Calculated properties

We ran HSE06 on Al11Sc12SbN24 (space group P1, no. 1) (no spin) and found that its volume is 12.3 Å³/atom. When ZrNiTe2 (space group Cmce, no. 64) is calculated with r2SCAN+rVV10, the volume is 24.7 Å³/atom.